Calculated properties

LaMgSi$_2$ (space group I4$_1$/amd) | r2SCAN+SOC | calculated energy band gap 0.00 eV
CaGaIr$_2$Si (space group P4/nmm), (100)-oriented surface, 6.2 Å thick | r2SCAN+SOC | workfunction 4.24 eV
Al$_2$PSb (space group R-3m) | SCAN+rVV10 | electronic DOS in a window of about ±0.4 eV centered on the Fermi energy 0.323 states/eV per atom
C$_4$MoTi$_6$V (space group R3m), Va$_\text{C}^{×}$ (next to 6 Ti), periodic cell with 24 atoms | DFT (r2SCAN) | electronic DOS in a window of about ±0.4 eV centered on the Fermi energy 0.809 states/eV per atom
Rh$_5$Ti (space group Cmmm), Mn$_\text{Ti}$, 1 out of 6 | DFT (PBEsol) | energy of substitution 2.16 eV
Ge$_2$Ni$_3$Si$_2$Zr (space group Pm), Vac$_\text{Ge}^{×}$ (10-fold site), periodic cell with 32 atoms | hybrid DFT (HSE06) | electronic DOS in a window of about ±0.4 eV centered on the Fermi energy 0.284 states/eV per atom
InSnBi (space group F-43m), (110) surface, 10.3 Å film | DFT-LDA (remark: doubtful: it includes the strain energy of another functional's geometry) | surface energy per unit area 0.40 J m-2
Ga$_3$Pd$_2$Sr (space group P6/mmm), Vac$_\text{Ga}^{×}$, periodic cell with 36 atoms | DFT (r2SCAN) | average outward relaxation of the first-neighbor shell around the defect 0.006 Å | maximum atomic displacement in the host lattice 0.086 Å
Al$_{15}$As$_4$P$_{12}$Si (space group Imm2) | WC (remark: doubtful) | maximum site-projected spin moment 0.045 μ_B
CaN$_4$Si$_2$Zn (space group I-4) | hybrid DFT (HSE06) | calculated energy band gap 4.13 eV
AlGa$_2$In$_3$Sb$_6$ (space group P-4m2), B$_\text{Ga}$, 1 out of 4 | hybrid DFT (HSE06) (remark: doubtful: it includes the strain energy of another functional's geometry) | energy of substitution 2.23 eV
As$_2$Ni$_8$Sn (space group P-1), (001)-oriented surface, 18.0 Å thick | DFT (PBEsol) | surface energy per unit area 1.73 J m-2